Calculated properties

* amorphous SiO2 with 4.1 OH/nm², band of the N-C stretch of CH2 bonded to C and N (mixed with the C-C stretch of CH3 bonded to C; 2 modes per cell) at the reacting site after the step O-H* + Hf(NEtMe)4 → O-Hf(NEtMe)3* + HNEtMe, 1.5 nm² cell: rev-vdW-DF2 (remark: one small patch, and a learned potential made the glass; the product may have lower forms) mean internuclear distance r of the bonds taking part in the stretch 1.472 Å
* hydrogen-terminated silicon (100)-(2×1) with one hydrogen atom at each end of every dimer, band of the Si-N stretch of N bonded to two C and Si (mixed with the N-C stretch of CH3 bonded to N; N-C stretch of CH2 bonded to C and N; one mode per cell) at the reacting site after the step Si-H* + Hf(NEtMe)4 → Si-NEtMe* + HfH(NEtMe)3, 1.2 nm² cell: r2SCAN+rVV10 (remark: the product may have lower forms) mean internuclear distance r of the bonds taking part in the stretch 1.731 Å, longitudinal Cartesian force constant between the bonded atoms 20.1 eV/Å², fraction of the band's vibrational character from the assigned motion 44 %